Calculated properties

- Mo4NbSi (Amm2): DFT-HSE06 density of states within about 0.2 eV of the Fermi energy 0.618 states/eV per atom
- Mg2O4Zr (Pbam): DFT-r2SCAN static ε_r 17.4
- YIr (P63/mmc): DFT-HSE06 (remark: doubtful: it relaxed to a cell whose proportions differ from the given one's by over 8%) incompressibility 115 GPa
- tungsten monohydride (P63/mmc), biaxial ε_∥ = -1.5%, (0001) plane: DFT (LDA) density of states within about 0.2 eV of the Fermi energy 0.335 states/eV per atom, mean carrier speed at the Fermi energy 4.907 10⁵ m/s, total energy per atom referenced to zero strain 7.395 meV per atom, average of the two in-plane principal stresses (tension taken as positive) -9.312 GPa
- BiLaRb2S4 (P2/m), pressure: 4 GPa: DFT-PBEsol mean atomic volume 26.6 Å³/atom
- AlFeRh2 (P4/mmm): v2-sregTM magnetic moment per atom 1.05 μB per atom
- NbW (Cmmm): DFT-r2SCAN electrical resistivity at 300 K 5.3 μΩ-cm
- AsGa4In2N4Sb (C2): DFT-HSE06 mean atomic volume 19.0 Å³/atom
- V2Ni2PtPd (Pmm2): DFT-PBEsol incompressibility 243 GPa
- CGe5 (P-6m2), keeping the Si5C lattice: DFT-HSE06 density of states within about 0.4 eV of the Fermi energy 0.105 states/eV per atom
- AgBaRbSe4V (I-4): DFT-PBEsol elastic stiffness c44 3.39 GPa, maximum local spin moment 0.957 μB
- AuNi2Zn (Cmmm): vdW-DF3-opt2 lowest optical phonon frequency at Γ (imaginary shown as negative) 57.17 cm^-1
- zinc metagermanate (P-1): DFT-r2SCAN heat of formation -1.64 eV/atom
- ordered Ga0.75Al0.25Sb0.75As0.25 (Pm): r²SCAN+SOC heat of formation -0.28 eV/atom
- Ca2In3MgZn4 (C222): DFT-r2SCAN mean atomic volume 22.2 Å³/atom
- h-boron nitride, shear strain of +3.6% between the [11-20] and [0001] directions: r²SCAN+rVV10 total energy per atom referenced to zero strain 0.213 meV per atom, shearing stress (τ) 0.217 GPa
- ordered ZnSn0.5Ge0.5Sb2 (I-4): DFT-PBEsol mean atomic volume 29.5 Å³/atom
- PtRh (P-6m2): mBEEF density of states within about 0.2 eV of the Fermi energy 1.868 states/eV per atom, mean carrier speed at the Fermi energy 3.261 10⁵ m/s, ħω_p (directional average) 7.704 eV, ab-plane unscreened plasma frequency 7.768 eV, unscreened plasma frequency along c 7.575 eV, direction-averaged ρλ 3.930 10⁻¹⁶ Ω m²
- Co2Si4VWZr2 (C222): DFT-PBEsol mean atomic volume 14.6 Å³/atom
- RhNi2Zn3 (P4/mmm): DFT-r2SCAN cell length a 2.923 Å, lattice constant c 8.534 Å, density ρ 9.483 g/cm³, average distance from each atom to its closest neighbor 2.495 Å
- At2Cs2ORb2 (I4/mmm): PBE0 mean atomic volume 46.0 Å³/atom
- Al4HgSSb4 (R3m): WC mean atomic volume 28.5 Å³/atom
- GaInLaSn (Pmmm): PET-OMAD-S (machine-learned potential) heat of formation -0.54 eV/atom
- K3RbIn2Sb2 (Pm): MACE-MPA-0 (machine-learned potential) shear modulus (VRH average) 7.82 GPa, VRH Young's modulus 19.48 GPa, ν (Hill average) 0.246, longitudinal wave velocity of the polycrystalline aggregate 2.531 km/s, transverse elastic wave velocity in the polycrystal 1.470 km/s, Debye temperature (elastic) 143.5 K